Calculated properties

Formula  Space group  Functional  Energy above the ground-state hull [meV/atom]  Volumetric mass density [g cm⁻³]  Formation energy with SOC [eV/atom]
FrHCl6  C2/m, monoclinic  r²SCAN+rVV10  27  3.23  -0.844